## hydroxylated MgO(111) (13.1 bridging OH/nm²), C atom (bonded to 3 H and N; C-N 1.45 Å; one of 6 alike) of intact adsorbed Hf(NMe2)4, coverage = 1.09/nm2
r2SCAN ΔSCF on r2SCAN+rVV10 geometries results
remark: not checked against measurements
core-level C 1s binding-energy shift (relative to C bonded to 3 H and N in gaseous Hf(NMe2)4, a mean over 8 such atoms): -1.86 eV
initial-state part of the C 1s shift (relative to C bonded to 3 H and N in gaseous Hf(NMe2)4, a mean over 8 such atoms): -0.89 eV
final-state (screening) part of the C 1s shift (relative to C bonded to 3 H and N in gaseous Hf(NMe2)4, a mean over 8 such atoms): -0.97 eV